Within DD-PBE0 on HSE06 geometries, Ni at an interstitial site paired with S on a lattice site in Si (charge +1, spin 1/2, about C1 symmetry, nucleus: Ni with 1 S at 2.22 Å and 5 Si at 2.28 to 2.57 Å, part of the defect and with the most spin) (remark: transition-metal guests' couplings missed their lab check; the orbital term is left out, and may be large) is found to have an axial ⁶¹Ni hyperfine coupling b (A∥ = a + 2b) of 13.0 MHz.
Within r2SCAN on HSE06 geometries, Ni on the La site in hexagonal La2O3 (space group P-3m1, #164) (charge +1, spin 2, about Cs symmetry, nucleus: Ni with 4 O at 1.86 to 1.93 Å, part of the defect and with the most spin) (remark: transition-metal guests' couplings missed their lab check; a lower, rearranged state exists; the orbital term is left out, and may be large) is found to have an axial ⁶¹Ni hyperfine coupling b (A∥ = a + 2b) of 13.0 MHz.